DFT results

We ran PBE on MnZrSr2O6 in No. 123 (remark: not the ground state) and found that its bulk modulus B_0 is 159 GPa.
We ran PET-OMat-S (machine-learned potential) on Ca2TiMnO6 in P4/mmm (remark: not the ground state) and found that its wavenumber of the lowest-lying optical phonon at the Brillouin zone centre (negative if imaginary) is -91.81 cm⁻¹.
We ran r2SCAN on MnCrP2S6 in No. 5 (+1.5% biaxial strain in the (001) plane) and found that its largest local spin magnetic moment μ_spin is 4.150 μ_B.
We ran PBEsol on zinc-blende SiGe (+2% uniaxial strain along [111], other dimensions held) and found that its reciprocal of the direction-averaged inverse hole effective mass is 0.137 m_e, its energy difference ΔE with respect to the unstrained lattice is 4.486 meV atom⁻¹ and its applied uniaxial stress (σ > 0 for tension) is 3.324 GPa.
We ran PET-OMat-S (machine-learned potential) on PbSi2 in No. 156 and found that its mean atomic volume is 27.0 Å3/atom.
When SnMgO3 in No. 155 (-1.2% uniaxial strain along [11-20]) is calculated with PBEsol, the energy difference ΔE with respect to the unstrained lattice is 1.135 meV atom⁻¹ and the applied uniaxial stress (σ > 0 for tension) is -2.462 GPa.
We ran PBE+D3 on Ge5SiN8 in No. 216 and found that its reciprocal of the direction-averaged inverse hole effective mass is 0.714 m_e.
When Al2AsSb in P-4m2 (+1% uniaxial strain along [110]) is calculated with HSE06, the calculated band gap E_g is 1.40 eV.